CoNiSbI (space group P3m1, #156)
functional: GGA-PBEsol
total magnetic moment per atom: 0.56 μ_B/atom